First-principles data

Mg_In point defect close to the interface of amorphous HfO2 on amorphous In3GaZn2O8, 1.1 Å deep in the a-In3GaZn2O8 layer measured from interface 2, bonded to 6 O; TASK (remark: one site in one model; one charge is only metastable; the glass itself may hold the carrier; not converged with the cell's size; the same calculation in HSE06 missed its lab check); defect level (0/-1) above E_V of a-In3GaZn2O8: -0.07 eV